1. silicon carbide (P63mc, hexagonal), As substituting for C at the (0001) stacking fault, (4,1) in Zhdanov notation,, 4H polytype, Zhdanov symbol read towards the Si-terminated face, charge state q = +1: r2SCAN (VASP) QTAIM charge of As in the site adjacent to the fault plane -1.9 e, minimum As–Si separation for the site nearest the fault plane 2.189 Å, distance of the As atom from its nominal position when occupying the site nearest the fault plane 0.01 Å, QTAIM charge of As at a site remote from the fault -1.9 e, shortest As–Si bond length far from the fault 2.190 Å, off-site shift Δr(As) at a site remote from the fault 0.01 Å
2. gallium arsenide, copper at an interstitial site (Cu_{i}), charge +1, atom: As with 1 Cu at 2.50 Å and 4 Ga at 2.50 Å, 2.5 Å from the defect: r²SCAN ground-state partial charge on arsenic from Bader analysis -0.72 e, shift in the QTAIM atomic charge of As from its value in the defect-free crystal -0.05 e
3. CuAu-I ordered InGaAs2 (P-4m2, tetragonal), vacancy-hydrogen pair (V_{Ga}–H_{i}), In and Ga in alternate (001) planes (the real alloy is mostly random), charge -2, atom: As with 1 Ga at 2.42 Å and 2 In at 2.60 Å, 2.3 Å from the defect: r²SCAN ground-state partial charge on arsenic from Bader analysis -0.57 e, shift in the QTAIM atomic charge of As from its value in the defect-free crystal 0.12 e